BrCl5Cs2Mn [I4mm] / SCAN+rVV10 / m_e*: 1.20 m_0